Calculated properties

| Formula | System | Method | Remark | Stable charge q (EF at the ML MoS2 VBM) [e] | Stable charge state with the Fermi level at the conduction band minimum of monolayer MoS2 [e] |
|---|---|---|---|---|---|
| S-vacancy–2F complex near the interface of an amorphous Al2O3 overlayer on monolayer MoS2 | z = 1.5 Å into the MoS2 monolayer, with z = 0 at interface 1 | r2SCAN+rVV10 | one site in one model; shallow levels aren't counted; includes a wider rearrangement of the stack; its depth differs with its charge | 0.00 | -1 |